Calculated properties

Formula; Symmetry; Case; Method; Remark; Result
MnCoSn2O6; R3; -1.5% biaxial strain in the (0001) plane; DFT-PBE; not the ground state; calculated electronic band gap 0.00 eV
ordered Sn0.5Ge0.25Si0.25N; Pmc21; -; DFT (LDA); -; volume per atom 12.9 A^3/atom
ZrSnSe4; Cmmm; -; DFT-PBEsol; -; volume per atom 26.6 A^3/atom
BaTiPCl; R3m; -; PW91; -; ΔHf -1.29 eV/atom
CuInPCl; I212121; +2% biaxial strain in the (001) plane, other dimensions held; PBE+D3(BJ); -; calculated lowest direct bandgap 0.436 eV
ordered W0.5Mo0.5PCl; P-6m2; -; DFT-r2SCAN; -; density of states within about 0.2 eV of the Fermi energy 0.643 states/eV per atom
ordered Si0.5Ge0.5; R-3m; +3% uniaxial strain along [11-20]; PET-MAD-S 1.6 (machine-learned potential); -; lowest zone-center optical phonon frequency (negative if imaginary) 90.08 cm-1
WMo3O8; Pmm2; -; DFT-PBEsol; -; CBM effective mass 0.61 m_e